Computed values

At the DFT-PBEsol level, substitutional Cr on the Al site (Cr(Al)) in NiAs-type aluminium arsenide (1 out of 18) shows a mean density of states in a window of roughly ±0.4 eV centred on EF of 0.224 states/eV per atom, a spin polarization P close to the Fermi level of 10.51 %, a net magnetic moment of the simulation cell (spin only) of 2.764 μB and a largest single-site spin moment (m_max) of 2.766 μB.